At the HSEsol+SOC level, AgCuScNaCl6 [R3] (remark: doubtful: the cell and its end members may not have kept one structure) shows an E_mix (ref. NaScAg2Cl6 and NaScCu2Cl6, both R3) of 6.212 meV per atom.